Computed values

hexagonal HfRuGe (space group P-62m, No. 189) | r²SCAN | quadrupole coupling size (Ru) 25.3 MHz | highest NQR line (Ru) 7.54 MHz
LiBiW2O8 (space group P2/c) | r²SCAN | quadrupole coupling size (Bi) 131 MHz | highest NQR line (Bi) 20.5 MHz | field gradient Vzz (W) 24.8 ×10²¹ V/m² | field gradient's asymmetry (W) 0.84
triclinic C12H9ClMnN8 (space group P-1, No. 2) | r²SCAN+rVV10 | quadrupole coupling size (Cl) 68.6 MHz | highest NQR line (Cl) 34.4 MHz
trigonal Y2SiI2 (space group P-3m1, No. 164) | r²SCAN+rVV10 | quadrupole coupling size (I) 27.6 MHz | highest NQR line (I) 8.29 MHz
tetragonal CuZnGa4 (space group I4/mcm, No. 140) | r²SCAN | quadrupole coupling size (Zn) 14.0 MHz | highest NQR line (Zn) 4.21 MHz | field gradient Vzz (Ga) 1.53 ×10²¹ V/m² | field gradient's asymmetry (Ga) 0.43 | quadrupole coupling size (Ga) 6.35 MHz | highest NQR line (Ga) 3.27 MHz
CuAu-ordered GaAlN2 (space group P-4m2) | r²SCAN | quadrupole coupling size (Al) 1.58 MHz | highest NQR line (Al) 0.474 MHz | field gradient Vzz (N) -1.81 ×10²¹ V/m² | field gradient's asymmetry (N) 0.80 | quadrupole coupling size (N) 0.893 MHz | highest NQR line (N) 0.849 MHz
Ti2Fe2Co2InAl (space group P-4m2) | r²SCAN | quadrupole coupling size (Al) 0.722 MHz | highest NQR line (Al) 0.216 MHz
hexagonal Mg3BN3 (space group P63/m, No. 176) | r²SCAN | quadrupole coupling size (B) 2.35 MHz | highest NQR line (B) 1.18 MHz | field gradient Vzz (N) -2.58 ×10²¹ V/m² | field gradient's asymmetry (N) 0.64 | quadrupole coupling size (N) 1.28 MHz | highest NQR line (N) 1.16 MHz
monoclinic BaSrLuBiO6 (space group Pc, No. 7) | r²SCAN | quadrupole coupling size (Sr) 29.3 MHz | highest NQR line (Sr) 4.86 MHz | field gradient Vzz (Lu) 2.11 ×10²¹ V/m² | field gradient's asymmetry (Lu) 0.37 | quadrupole coupling size (Lu) 178 MHz | highest NQR line (Lu) 37.6 MHz
orthorhombic BaB2S3O13 (space group Pnma, No. 62) | r²SCAN | quadrupole coupling size (B) 0.717 MHz | highest NQR line (B) 0.365 MHz
monoclinic Ni2MnSe6 (space group C2/m, No. 12) | r²SCAN+rVV10 | quadrupole coupling size (Mn) 7.62 MHz | highest NQR line (Mn) 2.20 MHz
hexagonal IrPd2Zn3Ga3 (space group P-62m, No. 189) | r²SCAN | quadrupole coupling size (Zn) 7.04 MHz | highest NQR line (Zn) 2.06 MHz | field gradient Vzz (Ga) -8.47 ×10²¹ V/m² | field gradient's asymmetry (Ga) 0.09 | quadrupole coupling size (Ga) 35.0 MHz | highest NQR line (Ga) 17.5 MHz
tetragonal BaHfS3 (space group P4/mbm, No. 127) | r²SCAN | quadrupole coupling size (Hf) 489 MHz | highest NQR line (Hf) 105 MHz
Rb2ScPu3O12 (space group C2/m) | r²SCAN+U | quadrupole coupling size (Sc) 12.4 MHz | highest NQR line (Sc) 2.58 MHz
tetragonal BiSbOSe2 (space group P4/nmm, No. 129) | r²SCAN+rVV10 | quadrupole coupling size (Sb) 159 MHz | highest NQR line (Sb) 47.8 MHz | field gradient Vzz (O) -1.29 ×10²¹ V/m² | field gradient's asymmetry (O) 0.00 | quadrupole coupling size (O) 0.798 MHz | highest NQR line (O) 0.239 MHz
tetragonal Sc5Co2Ge (space group I4/mcm, No. 140) | r²SCAN | quadrupole coupling size (Ge) 19.4 MHz | highest NQR line (Ge) 3.23 MHz